Zr₃Pd₄Sb₄ (space group P1, no. 1), neutral Zr vacancy (V_{Zr}) (11-fold site), 33 atoms/cell by HSE06 hybrid DFT → N(E) within ~0.4 eV of E_F 0.328 states/eV per atom
La₇Bi₃N₂ (space group I4/mmm, no. 139), neutral La vacancy (V_{La}) (site 3 of 3), 24 atoms/cell by N12 → N(E) within ~0.4 eV of E_F 0.969 states/eV per atom
HfVW2O10 (space group Cm) by GGA-PBEsol → N(E) within ~0.4 eV of E_F 0.214 states/eV per atom, DOS spin polarization near E_F 28.94 %, largest atomic spin magnetic moment 0.406 Bohr magnetons
Ti₆In₂N (space group P4/mmm, no. 123), Ga at the In position (Ga_{In}), 1 of 8 replaced by HSE06 hybrid DFT → N(E) within ~0.4 eV of E_F 0.732 states/eV per atom
CaAg₂Zn₂ (space group I4/mmm, no. 139), neutral Zn vacancy (V_{Zn}), 25 atoms/cell by HSE06 hybrid DFT → N(E) within ~0.4 eV of E_F 0.379 states/eV per atom
Zr6RuTe2 (space group P31m), neutral Te interstitial, 27-atom cell by EV93 → N(E) within ~0.4 eV of E_F 0.729 states/eV per atom
BaMg₁₁Zn (space group C2/m, no. 12), neutral Mg self-interstitial (Mgᵢ), 52 atoms/cell by optB88-vdW → N(E) within ~0.4 eV of E_F 0.383 states/eV per atom
Zr₄Rh₄In₃Ga (space group Imm2, no. 44) by GGA-PBEsol → N(E) within ~0.4 eV of E_F 0.722 states/eV per atom, Voigt–Reuss–Hill shear modulus 35.37 GPa, modulus of elasticity (Hill average) 98.14 GPa, highest Γ-point phonon frequency of the simulation cell 231.9 cm^-1, ΔE_mix vs. P6̄m2 ZrRhGa and P6̄m2 ZrRhIn 7.138 meV atom⁻¹, VRH Poisson's ratio 0.387
In₆P₂As₃Sb (space group P3m1, no. 156), N at the P position (N_{P}) (site 1 of 2), 1 of 6 replaced by r2SCAN meta-GGA → N(E) within ~0.4 eV of E_F 0.412 states/eV per atom
YNbSn (space group P4/nmm, no. 129), neutral Nb-on-Y antisite (Nb_{Y}), 24 atoms/cell by SCAN+rVV10 → N(E) within ~0.4 eV of E_F 0.720 states/eV per atom
Mg₂ZnGa₉ (space group P4/mmm, no. 123) by GGA-PBEsol → N(E) within ~0.4 eV of E_F 0.357 states/eV per atom
Sc₅SbTe₄ (space group I4/m, no. 87), neutral interstitial C atom (Cᵢ), 30 atoms/cell by HSE06 hybrid DFT → N(E) within ~0.4 eV of E_F 0.453 states/eV per atom
Ta₂AlC MAX phase (space group P6₃/mmc, no. 194) by HSE12s → N(E) within ~0.4 eV of E_F 0.263 states/eV per atom
Pd₃In₄ (space group C2/m, no. 12) by OFR2 → N(E) within ~0.4 eV of E_F 0.407 states/eV per atom
Ba₂CaCu₂ZnO₆ (space group P4/mmm, no. 123) by GGA-PBEsol → N(E) within ~0.4 eV of E_F 0.128 states/eV per atom, Voigt–Reuss–Hill shear modulus 34.03 GPa, modulus of elasticity (Hill average) 90.49 GPa, C11 197.7 GPa, C12 84.33 GPa, C13 37.69 GPa
NbIr3 (space group Pm-3m) by r2SCAN-L → N(E) within ~0.4 eV of E_F 0.435 states/eV per atom